Within DFT (r2SCAN), monoclinic CsSn(CO3)F [#8] is found to have a calculated band gap of 3.82 eV.
cubic Ba2ScPaO6 [#225] was studied in hybrid DFT (HSE06), where its calculated band gap equals 5.43 eV.
Within r²SCAN+rVV10, orthorhombic Cu2ZnSiTe4 [#38] is found to have a calculated band gap of 0.00 eV. As measured, Cu2ZnSiTe4 (stannite, I-42m) has a band gap of 1.47 eV (300 K, direct).
Within r²SCAN+rVV10, hexagonal Ba2SrI6 [#189] is found to have a calculated band gap of 3.18 eV.
Within hybrid DFT (HSE06), monoclinic BiCH3Cl2 [#8] is found to have a calculated band gap of 3.19 eV.
Within DD-r²SCANH with spin-orbit coupling, TlGeSbO6 [P312] is found to have a calculated band gap of 2.96 eV.
Within r²SCAN+rVV10, orthorhombic PdSeS [#29] is found to have a calculated band gap of 0.12 eV. Experiment gives PdSeS (PdS2 type) a band gap of 0.65 eV.
BaCd2Pb2 [I4/mmm] was studied in r²SCAN+rVV10, where its calculated band gap equals 0.00 eV.
Within DD-r²SCANH with spin-orbit coupling, tetragonal CdO [#136] is found to have a calculated band gap of 1.06 eV. Measurements on CdO (rock-salt, Fm-3m) find a band gap of 0.8 eV (298 K, indirect).
cubic Cs2TlYBr6 [#225] was studied in r²SCAN+rVV10, where its calculated band gap equals 3.88 eV.
Within hybrid DFT (HSE06), H2B2P2O7 [P21212] is found to have a calculated band gap of 8.25 eV.
trigonal BiSeBr [#156] was studied in hybrid DFT (HSE06), where its calculated band gap equals 1.85 eV. In experiments on BiSeBr (Pnma), the optical gap is 1.54 eV (light polarised E perpendicular to c).